Q: What does DFT-PBE give for CoRu$_{2}$Sn [Fm$\bar{3}$m, No. 225]?
A: The density of states within about 0.2 eV of the Fermi level is 1.589 states/eV per atom, the mean Fermi velocity is 2.046 10⁵ m/s, the spin polarisation near the Fermi level is -32.76 % and the largest spin moment on one atom is 1.943 μB.